InGaZnO₄ quenched into the amorphous state at 3 K ps⁻¹, O atom (bonded to 2 Ga and 1 Zn; 3.10 Å from the defect) at interstitial H (charge +1; as a hydroxyl; nearest metals Ga at 2.3 Å, Zn at 2.4 Å, Zn at 2.5 Å, Ga at 2.6 Å and Zn at 3.2 Å) / LAK on r²SCAN geometries (remark: such values missed their lab check; a learned potential made the glass) / ¹⁷O quadrupolar coupling constant C_Q 4.39 MHz